First-principles data

formula, space group, case, functional, remark, result
sinoite (Si2N2O), -, "complex of Si-site Al and Si-site P, charge +1, spin 1/2, about C1 symmetry, nucleus: P with 1 O at 1.52 Å and 3 N at 1.64 to 1.65 Å, part of the defect, 4.05 Å from the atom with the most spin", PBEsol on HSE06 geometries, -, Voronoi spin population of the atom 0.000 electrons
HCOOH(ads) → HCOO(ads) + H(ads) on Mo(321) at an I precoverage of 5.4 nm⁻², -, 1.11 nm² cell, r²SCAN+rVV10//rev-vdW-DF2, the same calculation in rev-vdW-DF2 missed its lab check on clean surfaces' barriers, "ΔΔE_TS (covered − clean, each vs. gas phase) 1.02 eV"
amorphous In-Ga-Zn oxide (In:Ga:Zn = 1:3:2), -, "O atom (bonded to 1 In and 2 Ga at 1.83 to 2.14 Å), defect-free, quenched sample 8", r²SCAN with semicore states, such values missed their lab check; a learned potential made the glass, ¹⁷O quadrupole coupling constant (C_Q) 5.46 MHz
BaSnO3, Pm-3m, "(110) surface plane, cubic perovskite structure, 17.5 Å slab, with a stepped cut in a cell of 5.84 × 8.27 Å, for the Sn atom 1.26 Å below the outermost atom", r2SCAN meta-GGA, may depend on the slab's thickness, Bader charge 2.38 e; nearest Sn–O separation 1.942 Å